Simulation summary

crystal & case & theory & remark & result \\
\hline
reaction Ir(EtCp)(chd)* → Ir(cyclo[C(CHCH3)CHCHCHCH])(chd)* + H* on Ir(111) precovered with 5.0 O per nm² & 1.61 nm² cell, chd: 1,3-cyclohexadiene & rev-vdW-DF2 & this method missed its lab check on clean surfaces' barriers; an adsorbed state may be short-lived & activation barrier from the adsorbed reactant 0.65 eV \\
dissociation of adsorbed CH₃CCH₂ into CH₂CCH₂* and H* on Si-terminated t-WSi₂(112) (tetragonal) & - & RPBE//rev-vdW-DF2 & - & activation barrier from the adsorbed reactant 1.53 eV \\
H-transfer step from adsorbed CHCC to the Ni(111) surface, CHCC* → CCC* + H* & - & rev-vdW-DF2 & this method missed its lab check & activation barrier from the adsorbed reactant 1.16 eV \\
the reaction CHNH* → HCN* + H* on Si-terminated C54-TiSi2(111) & - & optB88-vdW//rev-vdW-DF2 & the same calculation in rev-vdW-DF2 missed its lab check & activation barrier from the adsorbed reactant 1.20 eV \\
the reaction Ru(chd)(CO)3* → Ru(CO)3* + chd* on Ru(0001) precovered with 7.5 O per nm² & 1.59 nm² cell, chd: 1,3-cyclohexadiene & r2SCAN+rVV10//rev-vdW-DF2 & the same calculation in rev-vdW-DF2 missed its lab check on clean surfaces' barriers; only an estimate, as no saddle converged & activation barrier from the adsorbed reactant 2.69 eV; energy of the transition state relative to the gas-phase reactant -0.38 eV \\
CCHCHC(C)CHC(a) → CCHCHCC(a) + CHC(a) on the rhodium (211) surface & - & RPBE//rev-vdW-DF2 & - & activation barrier from the adsorbed reactant 1.20 eV \\
H atom transfer from adsorbed AlH₃Cl to the Al-terminated RuAl(100) surface, leaving AlH₂Cl* & - & r2SCAN+rVV10//rev-vdW-DF2 & the same calculation in rev-vdW-DF2 missed its lab check & activation barrier from the adsorbed reactant 1.12 eV \\
the reaction CC(O)O* → CO2* + C* on Cu(111) & - & RPBE//rev-vdW-DF2 & - & activation barrier from the adsorbed reactant 0.69 eV \\
the reaction CH2NH2* → CHNH2* + H* on Si-terminated MnP-type RhSi(011) (axes b < a < c) & - & rev-vdW-DF2 & this method missed its lab check & activation barrier from the adsorbed reactant 0.81 eV \\
the reaction CH3OH* → CH3* + OH* on Ni/Si-terminated NiSi(010) (axes b < a < c) & - & RPBE//rev-vdW-DF2 & - & activation barrier from the adsorbed reactant 1.02 eV; energy of the transition state relative to the gas-phase reactant 0.80 eV \\
AlHBr(a) → AlBr(a) + H(a) on Al₃Sc(111)-Al/Sc & - & r2SCAN+rVV10//rev-vdW-DF2 & the same calculation in rev-vdW-DF2 missed its lab check & activation barrier from the adsorbed reactant 0.31 eV \\
surface reaction C₂H₅_ads → CH₃_ads + CH₂_ads on Mo₅Si₃(110), Si termination & - & RPBE//rev-vdW-DF2 & - & activation barrier from the adsorbed reactant 2.52 eV \\
reaction SiCl* → Cl* + Si* on Si-terminated hexagonal MoSi2(10-11) & - & r2SCAN+rVV10//rev-vdW-DF2 & the same calculation in rev-vdW-DF2 missed its lab check & activation barrier from the adsorbed reactant 0.84 eV \\
H-transfer step from adsorbed CH₃C(CH)(CH₃)NH₂ to the Co(0001) surface, CH₃C(CH)(CH₃)NH₂* → CH₃C(C)(CH₃)NH₂* + H* & - & RPBE//rev-vdW-DF2 & - & activation barrier from the adsorbed reactant 0.38 eV \\
fragmentation of the adsorbed Al(acac)I complex into surface-bound AlI and acac species on IrAl(110) terminated by a layer of aluminum and iridium atoms & acac: acetylacetonate & optB88-vdW//rev-vdW-DF2 & the same calculation in rev-vdW-DF2 missed its lab check; DFT didn't follow the whole path & activation barrier from the adsorbed reactant 1.44 eV \\
reaction Al(iPr-amd)(C2H5)* → Al(C2H5)* + iPr-amd* on Al-terminated θ-CuAl2(001) & iPr-amd: N,N'-diisopropylacetamidinate & optB88-vdW//rev-vdW-DF2 & the same calculation in rev-vdW-DF2 missed its lab check; DFT didn't follow the whole path & activation barrier from the adsorbed reactant 1.12 eV \\
the reaction WH2Cp2* → WHCp2* + H* on W(110) & - & r2SCAN+rVV10//rev-vdW-DF2 & the same calculation in rev-vdW-DF2 missed its lab check; the barrier may be far too high, as the path may not begin at the reactant's lowest pose; it probably has a faster way to split & activation barrier from the adsorbed reactant 0.42 eV; energy of the transition state relative to the gas-phase reactant -5.10 eV \\
the reaction Ta((CH3)3CN)* → TaN* + CH3C(CH3)CH3* on N-terminated ε-TaN(10-11) & - & optB88-vdW//rev-vdW-DF2 & the same calculation in rev-vdW-DF2 missed its lab check; a lower path, on which other bonds change too, may exist; the barrier may be too low, as DFT didn't follow the whole path & activation barrier from the adsorbed reactant 1.31 eV \\
the reaction cyclo[CH(SiH3)CHCHCHCH]* → (Cp)* + SiH3* on Sc/Si-terminated ScSi(010) (axes c < a < b) & - & RPBE//rev-vdW-DF2 & the program warned about an electronic state & activation barrier from the adsorbed reactant 0.37 eV \\
the reaction CH3CH(CH3)NC(CH3)N* → CH3C(CH3)NC(CH3)N* + H* on Al/Ni-terminated NiAl(110) & - & RPBE//rev-vdW-DF2 & - & activation barrier from the adsorbed reactant 1.31 eV \\
the reaction AlH2(CH3CH(CH3)O)* → AlH(CH3CH(CH3)O)* + H* on Al-terminated γ-TiAl(110) & - & r2SCAN+rVV10//rev-vdW-DF2 & the same calculation in rev-vdW-DF2 missed its lab check; the saddle has no imaginary mode on a rigid slab; the slab's lower magnetic state isn't used & activation barrier from the adsorbed reactant 0.05 eV; energy of the transition state relative to the gas-phase reactant -2.62 eV \\
I-transfer step from adsorbed MoI₂ to the Mo(321) surface, MoI₂* → MoI* + I* & - & RPBE//rev-vdW-DF2 & DFT didn't follow the whole path & activation barrier from the adsorbed reactant 0.24 eV \\
reaction Ni(Me-amd)2* → Ni(Me-amd)* + Me-amd* on Si-terminated NiSi2(111) & Me-amd: N,N'-dimethylacetamidinate & optB88-vdW//rev-vdW-DF2 & the same calculation in rev-vdW-DF2 missed its lab check & activation barrier from the adsorbed reactant 0.55 eV; energy of the transition state relative to the gas-phase reactant -3.55 eV \\
the reaction AlH(N(CH3)3)* → Al(N(CH3)3)* + H* on Al/Co-terminated CoAl(110) & - & rev-vdW-DF2 & this method missed its lab check & activation barrier from the adsorbed reactant 0.03 eV \\